Sr₂TiO₄(001) (I4/mmm) on a Na₂S(111) (Fm-3m) substrate
functional: r²SCAN+rVV10 with HSE06 band edges
valence band offset ΔEv (positive if lower in Na₂S): 0.00 eV
conduction band offset ΔEc (positive if lower in Na₂S): -0.05 eV

CaF₂(110) (Fm-3m) on a Dy₂O₃(110) (Ia-3) substrate
functional: r²SCAN+rVV10 with HSE06 band edges
remark: 4f levels left out
valence band offset ΔEv (positive if lower in Dy₂O₃): -3.10 eV
conduction band offset ΔEc (positive if lower in Dy₂O₃): 0.90 eV

AlInAs₂(112) (P-4m2) [zincblende (110)] on a CdSnAs₂(110) (I-42d) substrate, lattice match 3
functional: r²SCAN+rVV10 with dielectric-dependent hybrid r²SCAN band edges
remark: not checked against measurements
valence band offset ΔEv (positive if lower in CdSnAs₂): -0.35 eV
conduction band offset ΔEc (positive if lower in CdSnAs₂): 1.05 eV

CdGeAs₂(110) (I-42d) on a BaTiO₃(110) (P4mm) substrate
functional: r²SCAN+rVV10 with HSE06 band edges
valence band offset ΔEv (positive if lower in BaTiO₃): 3.31 eV
conduction band offset ΔEc (positive if lower in BaTiO₃): 0.47 eV

InI(111) (Cmcm) on a HfSiO₄(101) (I4₁/amd) substrate
functional: r²SCAN+rVV10 with HSE06 band edges
valence band offset ΔEv (positive if lower in HfSiO₄): 3.28 eV
conduction band offset ΔEc (positive if lower in HfSiO₄): -2.59 eV

La₂O₃(0001) (P-3m1) on an In₂Ge₂O₇(110) (C2/m) substrate
functional: r²SCAN+rVV10 with HSE06 band edges
valence band offset ΔEv (positive if lower in In₂Ge₂O₇): 1.71 eV
conduction band offset ΔEc (positive if lower in In₂Ge₂O₇): 3.11 eV

NaF(100) (Fm-3m) on a PbS(100) (Fm-3m) substrate
functional: r²SCAN+rVV10 with HSE06 band edges
valence band offset ΔEv (positive if lower in PbS): -4.37 eV

Pnma LaYO3(001) on P213 FeSi(110)
functional: r²SCAN+rVV10 with HSE06 band edges
valence band offset ΔEv (positive if lower in FeSi): -3.68 eV
conduction band offset ΔEc (positive if lower in FeSi): 1.22 eV